Within MS2, Sc2Ge2Te5 (space group P-3m1) (remark: doubtful: it includes the strain energy of another functional's geometry) is found to have an E$_f$ of -0.7 eV per atom.
Within PBE+U, Eu2MnGa8 (space group P4/mmm) is found to have an E$_f$ of -0.3 eV per atom.
O$_6$SnSr$_2$Zr (space group I4/m, tetragonal) was studied in r2SCAN meta-GGA (remark: doubtful: it includes the strain energy of another functional's geometry), where its E$_f$ equals -3.1 eV per atom.
Within revPBE, GePSbZn (space group Pmm2, orthorhombic) (remark: doubtful: it includes the strain energy of another functional's geometry) is found to have an E$_f$ of 0.0 eV per atom.
Rb$_2$TeO$_3$ (rubidium tellurite) (space group C2/m, monoclinic) was studied in SevenNet-l3i5 (machine-learned potential), where its E$_f$ equals -1.5 eV per atom.
Ag3Pt3Si2 (space group Pmmm) was studied in DFT (PBEsol), where its E$_f$ equals -0.1 eV per atom.
AlGa$_3$N$_6$Sc$_2$ (space group P2/m, monoclinic) was studied in SevenNet-l3i5 (machine-learned potential), where its E$_f$ equals -0.8 eV per atom.
Within MACE-MPA-0 (machine-learned potential), Hf$_3$N$_6$Nb$_2$Si (space group P$\bar{3}$m1, trigonal) is found to have an E$_f$ of -1.2 eV per atom.
AuNa$_2$NbO$_4$ (space group P$\bar{6}$m2, hexagonal) was studied in MACE-MPA-0 (machine-learned potential), where its E$_f$ equals -1.6 eV per atom.
TiGeO4 (space group Cmmm) was studied in DFT-LDA, where its E$_f$ equals -2.8 eV per atom.
LiRbS$_2$ (space group P3m1, trigonal) was studied in DFT (PBE) (remark: doubtful: it includes the strain energy of another functional's geometry), where its E$_f$ equals -0.7 eV per atom.
K$_2$S$_6$Sb$_2$Zr (space group P$\bar{3}$, trigonal) was studied in MACE-MPA-0 (machine-learned potential), where its E$_f$ equals -0.9 eV per atom.